We ran PET-OMAD-S (machine-learned potential) on WTa3C4 in Amm2 and found that its shear modulus (Hill average) is 64.36 GPa, its Young's modulus (Hill average) is 177.7 GPa, its Poisson's ratio (Hill average) is 0.381, its longitudinal speed of sound in a polycrystal is 5.288 km/s, its transverse speed of sound in a polycrystal is 2.321 km/s and its elastic Debye temperature is 328.0 K.

When K2ZrH6 in P-62m is calculated with DFT (LDA) (remark: doubtful: it includes the strain energy of another functional's geometry), the energy of formation is -0.5 eV/atom.

We ran DFT-HSE06 on ZnCdO2 in P4/mmm, #123 (+3.6% strain along the [001] axis, no transverse cell relaxation) and found that its lowest optical phonon at the zone centre (negative if imaginary) is -179.1 cm⁻¹.

We ran PET-OMat-S (machine-learned potential) on ScKTe2 in P-3m1, #164 and found that its energy of formation is -1.2 eV/atom.

We ran DFT-r2SCAN on Ba2ScHfO6 in Fm-3m, #225 and found that its density of states within about 0.2 eV of the Fermi level is 0.698 states/eV per atom, its shear modulus (Hill average) is 83.67 GPa, its Young's modulus (Hill average) is 210.9 GPa, its elastic constant C11 is 281.0 GPa, its elastic constant C12 is 79.66 GPa and its elastic constant C44 is 73.94 GPa.

We ran DFT-PBEsol on SrCaMo2O8 in I-4, #82 and found that its shear modulus (Hill average) is 34.63 GPa, its Young's modulus (Hill average) is 90.26 GPa, its highest zone-centre vibration of the computed cell is 880.7 cm⁻¹, its energy of mixing from CaMoO4 and SrMoO4 in the I41/a structure is 7.353 meV/atom, its Poisson's ratio (Hill average) is 0.303 and its longitudinal speed of sound in a polycrystal is 5.191 km/s.

Measurements on CVMo (hexagonal) find a band gap of 0 eV (a metal, no gap). We ran DFT-HSE06 on CVMo in P2/m, #10 and found that its computed band gap is 0.0 eV.

We ran r2SCAN+SOC on In5NP2As2 in R3m, #160 (biaxially strained by -1.6% in the (0001) plane) and found that its volume is 24 Å³/atom.

We ran DFT-r2SCAN on HfTi2V6Mn3 in Immm, #71 (biaxially strained by -1.2% in the (001) plane) and found that its volume is 13 Å³/atom.

We ran DFT-PBEsol on TaNbMn2 in P4/mmm and found that its lowest optical phonon at the zone centre (negative if imaginary) is 110.5 cm⁻¹.

We ran OFR2 on SbPO4 in Cmcm, #63 and found that its volume is 13 Å³/atom.

We ran GW (G0W0 from r2SCAN) on Mg5SSe4 in I4/mmm, #139 (biaxially strained by +0.75% in the (001) plane) and found that its computed smallest direct gap is 3.456 eV.